Calculated properties

vdW-DF-cx gives the In2AlP3 (11-20) surface in P3m1 (t_film = 8.2 Å) an electron affinity of 4.07 eV.
DFT-PBE gives the Mg2HgZnTe4 (11-20) surface in R3m (t_film = 11.4 Å) a mean nearest-neighbour distance of 2.742 Å, a film thickness t from the outermost nuclear positions of 9.910 Å and a separation of the closest pair of atoms of 2.613 Å.
PBE0@PBE predicts that θ-Al2O3 in C2/m has a calculated Eg of 7.01 eV. Experiment gives it a band gap of 7.4 eV (θ).
optB88-vdW gives the (11-20) surface of YAlO3 in R-3c (5.3 Å film) an electron affinity of 2.36 eV.
MACE-MPA-0 (machine-learned potential) gives the (100) surface of RuNiSi4 in C2/m (18.8 Å film) a surface energy per unit area of 1.22 J m⁻².
LAK gives the (100) surface of MgPbO2 in P4/nmm (6.0 Å film) an electron affinity of 2.90 eV.
DFT-PBE gives Sr in Im-3m a mean density of states in a window of roughly ±0.4 eV centred on EF of 1.352 states/eV per atom, a Hill shear modulus of 6.22 GPa, a VRH Young's modulus of 15.90 GPa, a single-crystal elastic constant C11 of 13.98 GPa, a single-crystal elastic constant C12 of 10.96 GPa and a single-crystal elastic constant C44 of 14.29 GPa. In experiments on Sr (fcc, Fm-3m), the Young's modulus is 15.7 GPa (300 K, annealed). In experiments on Sr (α (A1), Fm-3m), the shear modulus is 6.03 GPa (298 K).
HSE06@PBE predicts that the SrI2 (100) surface in Pnma (t_film = 18.9 Å) has a calculated Eg of 4.75 eV.
RPBE+D3 predicts that a neutral S-on-Cu antisite defect (SCu) in Li5CuO2S in P4/mmm (cell size N_atoms = 36) has a total spin moment per cell of 1 μB and a highest spin magnetic moment among all atomic sites of 0.281 μB.
DFT-PBEsol predicts that the (100) surface of LiGaS2 in Pmn21 (5.7 Å film) has a calculated direct band gap of 2.278 eV. In the lab, bulk LiGaS2 (Pna21) shows a band gap of 4.15 eV.
hybrid DFT (HSE06) gives a Ta atom occupying a Sn lattice site (TaSn) in SnSSe in P-3m1 (with 25% tantalum and -0.8% equibiaxial strain parallel to (0001) in the ordered crystal's frame) a calculated HOMO-LUMO energy gap ΔEHL of 0.000 eV.
DFT (LDA) predicts that Zn2SeTe in P3m1 has a single-crystal elastic constant C13 of 35.70 GPa, a single-crystal elastic constant C33 of 122.3 GPa and a single-crystal elastic constant C44 of 22.07 GPa.